Computed values

We ran PET-OMat-S (machine-learned potential) on C$_{2}$SiZr (Pm, No. 6) and found that its lowest optical phonon at the zone centre (negative if imaginary) is 96.60 cm⁻¹.

We ran CHGNet 0.3.0 (machine-learned potential) on WZ AlAs (+0.75% strain applied along the [1$\bar{1}$00] axis) and found that its lowest optical phonon at the zone centre (negative if imaginary) is 47.14 cm⁻¹.

When ZrWTaC3 (P3m1) is calculated with PET-OMAD-S (machine-learned potential), the lowest optical phonon at the zone centre (negative if imaginary) is 99.57 cm⁻¹.

When SnPtS4 (P2/m) (-1.5% biaxial strain in the (001) plane) is calculated with MACE-MPA-0+D3(BJ) (machine-learned potential), the lowest optical phonon at the zone centre (negative if imaginary) is 96.41 cm⁻¹.